DFT results

* KRbS₅ in Cm: DFT (LDA) (remark: doubtful: it includes the strain energy of another functional's geometry) formation energy -0.7 eV per atom
* Nb₂PtS₆ in C2/m: PET-OMat-S (machine-learned potential) (remark: doubtful: it includes the strain energy of another functional's geometry) formation energy -0.7 eV per atom
* Pt₇Ru₂ in P3̄1m: DFT-PBEsol formation energy 0.0 eV per atom
* MgSc2SnO6 in P-3m1: rev-vdW-DF2 formation energy -2.8 eV per atom
* BaF₄Mg in Cmcm: vdW-DF2 formation energy -4.2 eV per atom
* Ge₂O₆Sn₃Zn in P4mm: rVV10 formation energy -1.3 eV per atom
* CoIr₄Pd₃Sr₈ in R3m: SevenNet-0 (machine-learned potential) formation energy -0.2 eV per atom
* O₆Ti₂W in P3̄1m: DFT (LDA) (remark: doubtful: it includes the strain energy of another functional's geometry) formation energy -2.9 eV per atom
* Co₂ZnZr in Fm3̄m: DFT (LDA) formation energy -0.4 eV per atom
* RuPt6Ni in P4/mmm: DFT-r2SCAN formation energy 0.0 eV per atom
* O₁₂Pb₃SrTi₄ in Amm2: rSCAN (remark: doubtful: it includes the strain energy of another functional's geometry) formation energy -2.8 eV per atom
* AlO₆Sc₃ in R3: SCAN (remark: doubtful: it includes the strain energy of another functional's geometry) formation energy -3.7 eV per atom
* CoFeSn in P3m1: DFT-PBEsol formation energy 0.0 eV per atom
* Gd₃Pd₆Sb₅ in Pmmn: PBE+U formation energy -0.8 eV per atom
* ordered Sr₀.₇₅Ca₀.₂₅O in Pm3̄m: MACE-MPA-0 (machine-learned potential) formation energy -2.9 eV per atom
* NNbTi₃ in Pm3̄m: DFT-PBEsol formation energy -0.8 eV per atom
* PdV₂ in Cmcm: DFT-r2SCAN formation energy -0.1 eV per atom
* AlIr₂SnZr₂ in P6̄m2: DFT-r2SCAN formation energy -0.8 eV per atom
* AsCo₄P₃Te₄ in Cm: DFT-PBEsol formation energy -0.3 eV per atom
* Mn₂NiSn₃ in Cmmm: PET-OMat-S (machine-learned potential) formation energy -0.1 eV per atom
* Rh8Co in I4/mmm: PET-OMat-S (machine-learned potential) formation energy 0.0 eV per atom
* Ba₃Ga₂O₆ in R3̄c: DFT-PBEsol formation energy -2.4 eV per atom
* Cu₂HgSnTe₄ in Aem2: DFT-r2SCAN formation energy -0.2 eV per atom
* Bi₃Cu₂PSi₂ in C2: WC (remark: doubtful: it includes the strain energy of another functional's geometry) formation energy 0.3 eV per atom